Simulation summary

| crystal | space group | case | method | work function φ [eV] |
|---|---|---|---|---|
| Ag₃Al₅ | Cm, No. 8 | (010) surface, 4.4-Å-thick slab | HSE06 hybrid DFT | 4.34 |